Computed values

- rhombohedral Li5TlIn (space group R3m, no. 160), (11-20)-oriented surface, 9.1 Å thick layer: LDA γ_surf 0.74 J m-2
- L11 NiCu, (11-20)-oriented surface, 6.2 Å thick layer: CHGNet 0.3.0 (machine-learned potential) γ_surf 1.62 J m-2